DFT results

orthorhombic IrSi (iridium monosilicide) (space group Pnma), palladium impurity atoms dissolved, element-rich limits at μi = μi(pure element) or where a vacancy formation energy reaches zero, other compounds neglected
functional: RPBE on r2SCAN geometries
remark: the same calculation in r2SCAN missed its lab check; this route is in doubt
Ir-rich equilibrium activation enthalpy of diffusion via V_Ir, with its most stable site as the zero of energy: 4.39 eV
activation energy for Si-vacancy-mediated diffusion at equilibrium under Ir-rich conditions, referenced to the most stable site: 3.77 eV
activation energy for Ir-vacancy-mediated diffusion at equilibrium under Si-rich conditions, referenced to the most stable site: 3.07 eV
Si-rich equilibrium activation enthalpy of diffusion via V_Si, with its most stable site as the zero of energy: 7.75 eV